{"compound": "Al3Co4Ta (100) surface", "space_group": "I4/mmm, No. 139", "system": "thickness t = 6.1 Å", "method": "PET-OMat-S (machine-learned potential)", "specific surface energy [J m⁻²]": 1.98}
{"compound": "CsMo2O8V (10-10) surface", "space_group": "P-3m1, No. 164", "system": "thickness t = 14.7 Å", "method": "PBEsol", "specific surface energy [J m⁻²]": 0.99}
{"compound": "Br4InK3 (100) surface", "space_group": "I4/mmm, No. 139", "system": "thickness t = 16.3 Å", "method": "HSE03", "remark": "doubtful: it includes the strain energy of another functional's geometry", "specific surface energy [J m⁻²]": 0.09}
{"compound": "Ga3PAs2", "space_group": "Cc", "system": "(010) surface, 11.8 Å film", "method": "r²SCAN", "specific surface energy [J m⁻²]": 0.81}
{"compound": "Na2PS4Tl (100) surface", "space_group": "I-42m, No. 121", "system": "thickness t = 7.0 Å", "method": "PBEsol", "specific surface energy [J m⁻²]": 0.26}
{"compound": "InSeO3F", "space_group": "P-1", "system": "(001) surface, 19.6 Å film", "method": "WC", "remark": "doubtful: it includes the strain energy of another functional's geometry", "specific surface energy [J m⁻²]": 0.39}
{"compound": "GeTaV (100) surface", "space_group": "P4/nmm, No. 129", "system": "thickness t = 5.4 Å", "method": "r²SCAN", "specific surface energy [J m⁻²]": 2.61}
{"compound": "V2NbTa2C5", "space_group": "I4/mmm", "system": "(110) surface, 8.7 Å film", "method": "PET-OMat-S (machine-learned potential)", "specific surface energy [J m⁻²]": 1.01}